Simulation summary

r2SCAN gives Cr2ZrO8 [Pmn21] a bulk modulus of 28 GPa.

r2SCAN gives Ti3WAl [C2/m] a bulk modulus of 139 GPa.

r2SCAN gives BaPdF4 [I4/mcm] a bulk modulus of 62 GPa.

r2SCAN gives Ag3Zn7 [C2/m] a bulk modulus of 101 GPa.

r2SCAN predicts that Sc3Zr2In4 [C2/m] has a bulk modulus of 80 GPa.

r2SCAN+rVV10 predicts that C10H16MnO9S [P21] has a bulk modulus of 21 GPa.

r2SCAN gives Er2Mo3Si4 [P21/c] a bulk modulus of 170 GPa.

r2SCAN gives Mn4Zn9 [I-43m] a bulk modulus of 86 GPa.